DFT results

* K2NiF4-type MnSr2O4, under biaxial strain of +1.6% in the (001) plane, other dimensions fixed: DFT-PBE mean nearest-neighbour (NN) spacing 2.116 Å, minimum first-shell coordination distance d_min of O 1.937 Å, longest O–neighbour distance in the first coordination sphere 1.957 Å
* WHfO4 [P4/mmm]: BLYP θD from elastic constants 473.0 K
* SiO2 [Fddd], under uniaxial strain of +2.4% in the [001] direction: HSE06@PBE theoretical E_gap 7.5 eV; vs measured: unstrained SiO2 (quartz, P3121): band gap 9.0 eV (approximate)
* double perovskite MoMnBa2O6 [Fm-3m]: DFT-r2SCAN magnetization M 0.0 μB per atom